Computed values

pair of neutral He and Bi atoms in vacuum, state: lowest found, energy reference: free atoms | scalar-relativistic LDA (remark: not checked against measurements; lacks spin-orbit coupling, which matters here) | pair potential V(r) at r = 0.6 Å: 174.6 eV | pair potential V(r) at r = 0.7 Å: 107.8 eV | pair potential V(r) at r = 0.8 Å: 68.31 eV | pair potential V(r) at r = 0.9 Å: 43.76 eV | pair potential V(r) at r = 1 Å: 28.23 eV | pair potential V(r) at r = 1.1 Å: 18.35 eV
pair of neutral H and Ar atoms in vacuum, state: lowest found, energy reference: free atoms | scalar-relativistic Hartree-Fock (remark: not checked against measurements) | pair potential V(r) at r = 0.05 Å: 3727.6 eV | pair potential V(r) at r = 0.07 Å: 2391.5 eV | pair potential V(r) at r = 0.1 Å: 1433.9 eV | pair potential V(r) at r = 0.125 Å: 1014.5 eV | pair potential V(r) at r = 0.15 Å: 754.1 eV | pair potential V(r) at r = 0.2 Å: 463.7 eV
pair of neutral Be and Kr atoms in vacuum, state: lowest found, energy reference: free atoms | scalar-relativistic MP2 (remark: not checked against measurements) | pair potential V(r) at r = 1.4 Å: 8.995 eV | pair potential V(r) at r = 1.5 Å: 6.356 eV | pair potential V(r) at r = 1.6 Å: 4.610 eV | pair potential V(r) at r = 1.8 Å: 2.646 eV | pair potential V(r) at r = 2 Å: 1.673 eV | pair potential V(r) at r = 2.2 Å: 1.105 eV
an isolated pair of neutral S and Sr atoms, lowest electronic state found, relative to the separate atoms | scalar-relativistic PBE0 (remark: not checked against measurements) | pair potential V(r) at r = 0.5 Å: 1191.4 eV | pair potential V(r) at r = 0.6 Å: 675.2 eV | pair potential V(r) at r = 0.7 Å: 420.0 eV | pair potential V(r) at r = 0.8 Å: 276.3 eV | pair potential V(r) at r = 0.9 Å: 184.7 eV | pair potential V(r) at r = 1 Å: 122.9 eV
an isolated pair of neutral F and Mn atoms, lowest electronic state found, relative to the separate atoms | scalar-relativistic ωB97M-V (remark: not checked against measurements) | pair potential V(r) at r = 0.9 Å: 48.75 eV | pair potential V(r) at r = 1 Å: 29.69 eV | pair potential V(r) at r = 1.1 Å: 16.93 eV | pair potential V(r) at r = 1.2 Å: 7.954 eV | pair potential V(r) at r = 1.3 Å: 2.448 eV | pair potential V(r) at r = 1.4 Å: -0.816 eV
pair of neutral Mg and Cl atoms in vacuum, state: lowest found, energy reference: free atoms | scalar-relativistic Hartree-Fock (remark: not checked against measurements) | pair potential V(r) at r = 0.125 Å: 10380.9 eV | pair potential V(r) at r = 0.15 Å: 7625.6 eV | pair potential V(r) at r = 0.2 Å: 4450.1 eV | pair potential V(r) at r = 0.25 Å: 2797.0 eV | pair potential V(r) at r = 0.3 Å: 1876.9 eV | pair potential V(r) at r = 0.35 Å: 1336.0 eV
pair of neutral Zr and Xe atoms in vacuum, state: lowest found, energy reference: free atoms | scalar-relativistic MP2 (remark: not checked against measurements) | pair potential V(r) at r = 0.35 Å: 8394.1 eV | pair potential V(r) at r = 0.4 Å: 5762.5 eV | pair potential V(r) at r = 0.45 Å: 4139.6 eV | pair potential V(r) at r = 0.5 Å: 3083.9 eV | pair potential V(r) at r = 0.6 Å: 1786.5 eV | pair potential V(r) at r = 0.7 Å: 1047.4 eV
pair of neutral C and N atoms in vacuum, state: lowest found, energy reference: free atoms | scalar-relativistic ωB97M-V (remark: not checked against measurements) | pair potential V(r) at r = 0.05 Å: 8781.4 eV | pair potential V(r) at r = 0.07 Å: 5636.0 eV | pair potential V(r) at r = 0.1 Å: 3402.1 eV | pair potential V(r) at r = 0.125 Å: 2411.8 eV | pair potential V(r) at r = 0.15 Å: 1778.9 eV | pair potential V(r) at r = 0.2 Å: 1044.6 eV
pair of neutral F and Ne atoms in vacuum, state: lowest found, energy reference: free atoms | scalar-relativistic r2SCAN (remark: not checked against measurements) | pair potential V(r) at r = 2.2 Å: 0.012 eV | pair potential V(r) at r = 2.4 Å: -0.015 eV
pair of neutral Mn and Lu atoms in vacuum, state: lowest found, energy reference: free atoms | scalar-relativistic ωB97M-V (remark: not checked against measurements) | pair potential V(r) at r = 1.3 Å: 26.87 eV | pair potential V(r) at r = 1.4 Å: 16.80 eV | pair potential V(r) at r = 1.5 Å: 10.62 eV | pair potential V(r) at r = 1.6 Å: 6.885 eV | pair potential V(r) at r = 1.8 Å: 3.082 eV | pair potential V(r) at r = 2 Å: 1.392 eV
pair of neutral He and Na atoms in vacuum, state: lowest found, energy reference: free atoms | scalar-relativistic CCSD(T) (remark: not checked against measurements) | pair potential V(r) at r = 1.2 Å: 4.355 eV | pair potential V(r) at r = 1.3 Å: 2.869 eV | pair potential V(r) at r = 1.4 Å: 1.924 eV | pair potential V(r) at r = 1.5 Å: 1.322 eV | pair potential V(r) at r = 1.6 Å: 0.938 eV | pair potential V(r) at r = 1.8 Å: 0.528 eV
pair of neutral Y and Sb atoms in vacuum, state: lowest found, energy reference: free atoms | scalar-relativistic Hartree-Fock (remark: not checked against measurements) | pair potential V(r) at r = 2.2 Å: 2.278 eV | pair potential V(r) at r = 2.4 Å: 0.489 eV
pair of neutral S and Sc atoms in vacuum, state: lowest found, energy reference: free atoms | scalar-relativistic ωB97M-V (remark: not checked against measurements) | pair potential V(r) at r = 0.45 Å: 1019.0 eV | pair potential V(r) at r = 0.5 Å: 766.3 eV | pair potential V(r) at r = 0.6 Å: 464.2 eV | pair potential V(r) at r = 0.7 Å: 301.1 eV | pair potential V(r) at r = 0.8 Å: 194.0 eV | pair potential V(r) at r = 0.9 Å: 121.2 eV
an isolated pair of neutral Si and K atoms, lowest electronic state found, relative to the separate atoms | scalar-relativistic PBE0 (remark: not checked against measurements) | pair potential V(r) at r = 1.6 Å: 7.947 eV | pair potential V(r) at r = 1.8 Å: 4.009 eV | pair potential V(r) at r = 2 Å: 1.963 eV | pair potential V(r) at r = 2.2 Å: 0.377 eV | pair potential V(r) at r = 2.4 Å: -0.691 eV | pair potential V(r) at r = 2.6 Å: -1.274 eV
pair of neutral Al and Sn atoms in vacuum, state: lowest found, energy reference: free atoms | scalar-relativistic Hartree-Fock (remark: not checked against measurements) | pair potential V(r) at r = 0.2 Å: 11490.1 eV | pair potential V(r) at r = 0.25 Å: 7080.7 eV | pair potential V(r) at r = 0.3 Å: 4709.0 eV | pair potential V(r) at r = 0.35 Å: 3285.2 eV | pair potential V(r) at r = 0.45 Å: 1671.1 eV | pair potential V(r) at r = 0.5 Å: 1232.9 eV
an isolated pair of neutral S and Te atoms, lowest electronic state found, relative to the separate atoms | scalar-relativistic LDA (remark: not checked against measurements) | pair potential V(r) at r = 2.2 Å: -4.856 eV
an isolated pair of neutral Ne and Fe atoms, lowest electronic state found, relative to the separate atoms | scalar-relativistic MP2 (remark: not checked against measurements) | pair potential V(r) at r = 0.15 Å: 9015.4 eV | pair potential V(r) at r = 0.2 Å: 5120.3 eV | pair potential V(r) at r = 0.25 Å: 3197.3 eV | pair potential V(r) at r = 0.3 Å: 2152.1 eV | pair potential V(r) at r = 0.35 Å: 1499.5 eV | pair potential V(r) at r = 0.4 Å: 1029.7 eV
pair of neutral Nb and Os atoms in vacuum, state: lowest found, energy reference: free atoms | scalar-relativistic CCSD(T) (remark: not checked against measurements; lacks spin-orbit coupling, which matters here) | pair potential V(r) at r = 1.1 Å: 131.9 eV | pair potential V(r) at r = 1.2 Å: 77.17 eV | pair potential V(r) at r = 1.3 Å: 43.44 eV | pair potential V(r) at r = 1.4 Å: 22.63 eV | pair potential V(r) at r = 1.5 Å: 9.937 eV | pair potential V(r) at r = 1.6 Å: 2.351 eV
an isolated pair of neutral B and W atoms, lowest electronic state found, relative to the separate atoms | scalar-relativistic CCSD(T) (remark: not checked against measurements) | pair potential V(r) at r = 0.45 Å: 791.4 eV | pair potential V(r) at r = 0.5 Å: 576.4 eV | pair potential V(r) at r = 0.6 Å: 323.4 eV
an isolated pair of neutral Cl and Au atoms, lowest electronic state found, relative to the separate atoms | scalar-relativistic MP2 (remark: not checked against measurements) | pair potential V(r) at r = 0.45 Å: 2586.7 eV | pair potential V(r) at r = 0.5 Å: 1873.5 eV | pair potential V(r) at r = 0.6 Å: 1050.5 eV | pair potential V(r) at r = 0.8 Å: 373.2 eV | pair potential V(r) at r = 0.9 Å: 224.7 eV | pair potential V(r) at r = 1 Å: 137.7 eV
pair of neutral Ti and Te atoms in vacuum, state: lowest found, energy reference: free atoms | scalar-relativistic MP2 (remark: not checked against measurements) | pair potential V(r) at r = 0.25 Å: 11604.7 eV | pair potential V(r) at r = 0.3 Å: 7473.2 eV | pair potential V(r) at r = 0.35 Å: 5042.7 eV | pair potential V(r) at r = 0.4 Å: 3541.7 eV | pair potential V(r) at r = 0.45 Å: 2575.4 eV | pair potential V(r) at r = 0.5 Å: 1914.8 eV
an isolated pair of neutral Br and Ag atoms, lowest electronic state found, relative to the separate atoms | scalar-relativistic ωB97M-V (remark: not checked against measurements) | pair potential V(r) at r = 0.3 Å: 9965.1 eV | pair potential V(r) at r = 0.35 Å: 6719.2 eV | pair potential V(r) at r = 0.4 Å: 4762.1 eV | pair potential V(r) at r = 0.45 Å: 3369.1 eV | pair potential V(r) at r = 0.5 Å: 2407.4 eV | pair potential V(r) at r = 0.6 Å: 1335.0 eV
pair of neutral H and Pt atoms in vacuum, state: lowest found, energy reference: free atoms | scalar-relativistic MP2 (remark: not checked against measurements) | pair potential V(r) at r = 0.3 Å: 516.8 eV | pair potential V(r) at r = 0.35 Å: 355.3 eV | pair potential V(r) at r = 0.4 Å: 250.9 eV
Cl–Cl pair (neutral atoms, isolated), state: lowest found, energy reference: free atoms | scalar-relativistic CCSD(T) (remark: not checked against measurements) | pair potential V(r) at r = 1.4 Å: 8.263 eV | pair potential V(r) at r = 1.5 Å: 3.562 eV | pair potential V(r) at r = 1.6 Å: 0.703 eV | pair potential V(r) at r = 1.8 Å: -1.887 eV | pair potential V(r) at r = 2 Å: -2.423 eV